compound & space group & case & theory & remark & result & observed \\
\hline
RhMg₂ & No. 63 & neutral oxygen interstitial, 36-site supercell & HSE12 & - & DOS within ~0.4 eV of EF 0.214 states/eV per atom & - \\
MoN & P3m1 & H substituting for N, 1 in 18 & HISS & - & DOS within ~0.4 eV of EF 0.391 states/eV per atom & - \\
Zn₆NbZr & No. 123 & silver atom occupying a zinc lattice site (next to 4 Nb and 8 Zn), 1 out of 24 & GGA-PBEsol & - & DOS within ~0.4 eV of EF 0.567 states/eV per atom & - \\
LaCuZnGa2 & I-4m2 & Co substituting for Cu, 1 in 5 & optB88-vdW & doubtful: it includes the strain energy of another functional's geometry & ΔE_sub 0.42 eV & - \\
Fe₁₀Si & - & thin film exposing the (100) face, thickness of about 10 Å, with substitution of the outermost Fe by Ni & optB88-vdW & - & net spin moment 1.98 μB per atom & - \\
barium molybdate(001) & No. 11 & 22.4 Å thick film & HISS+SOC & - & conduction band minimum below the vacuum level 0.91 eV & - \\
rhombohedral barium bismuthate(101̄0) & No. 148 & 3.6 Å thick film & GGA-PBEsol & - & computed band gap 0.97 eV & - \\
sodium hexatitanate & No. 2 & antimony atom occupying a titanium lattice site (site 2 of 3), 1 out of 12 & r²SCAN & - & cell length a 3.750 angstrom; unit-cell parameter b 7.801 angstrom; unit-cell edge length c 9.251 angstrom; ⟨dNN⟩ (dopant site, 6-fold coordination) 2.004 angstrom; volumetric strain based on volume per atom 1.465 % & - \\
NbMoS2Se2 & Cm & sheet, 1 layer & DFT-LDA & - & DOS within ~0.2 eV of EF 0.590 states/eV per atom & - \\
GaMn₈Zr₃ & No. 156 & neutral manganese vacancy defect (next to 6 Mn), 36-site supercell & HSE & - & DOS within ~0.4 eV of EF 0.454 states/eV per atom; spin polarization near the Fermi level -18.80 % & - \\
BaPt2Al2 & Cmme & Hg substituting for Al (4-fold site), 1 in 12 & r²SCAN & - & ΔE_sub 0.87 eV & - \\
In2Sb4Se4Te5 & Cm & - & r²SCAN+D3(BJ)-ATM & - & computed minimum direct band gap 0.487 eV & - \\
BiZnPd₆ & No. 123 & neutral zinc vacancy defect, 32-site supercell & r²SCAN & - & mean outward displacement of first-shell atoms from the defect site 0.003 angstrom; max. displacement of host atoms 0.123 angstrom & - \\
BaMg2SbBi & P3m1 & P substituting for Sb, 1 in 9 & GGA-PBEsol & - & ΔE_sub -0.11 eV & - \\
W2Mo & C2/m & Mn substituting for W (next to 6 Mo and 2 W), 1 in 16 & GGA-PBEsol & - & DOS within ~0.4 eV of EF 0.579 states/eV per atom; spin polarization near the Fermi level 13.00 %; cell spin magnetic moment 2.044 μ_B; largest single-site spin moment (m_max) 2.307 μ_B & - \\
SrPdIn & Pnma & (001) surface, 8.5 Å film & vdW-DF3-opt2 & doubtful: it includes the strain energy of another functional's geometry & surface formation energy 0.94 J m-2 & - \\
cadmium telluride(100) & No. 136 & 11.9 Å thick film & HSE & - & conduction band minimum below the vacuum level 3.76 eV & CdTe (cubic, F-43m): electron affinity = 4.28 eV \\
SnAg₅(100) & No. 65 & 4.2 Å thick film & HSE & - & computed band gap 0.00 eV & - \\
Sc₄N₂Se₃(010) & No. 12 & 7.3 Å thick film & DFT-LDA & doubtful: it includes the strain energy of another functional's geometry & surface formation energy 1.22 J m-2 & - \\
BiSrBaF₂ & No. 107 & neutral native fluorine interstitial, 25-site supercell & GGA-PBEsol & - & max. displacement of host atoms 0.690 angstrom & - \\
Zn6S5Se & C222 & neutral Se interstitial, 24-atom cell, from the pure elements & r²SCAN & - & E_form 2.95 eV & - \\
La3IrO7 & Cmcm & Pt substituting for Ir, 1 in 4 & SevenNet-0 (machine-learned potential) & - & ΔE_sub 0.66 eV & - \\
GaMn₂W(110) & No. 225 & 4.1 Å thick film & r²SCAN & - & DOS within ~0.2 eV of EF 0.764 states/eV per atom; spin polarization near the Fermi level -21.98 %; largest single-site spin moment (m_max) 3.537 μ_B & - \\
Ni₂CaP₄ & No. 70 & - & GGA-PBEsol & - & minimum optical phonon frequency ω_min at the Γ point (imaginary modes negative) 77.12 cm⁻¹ & - \\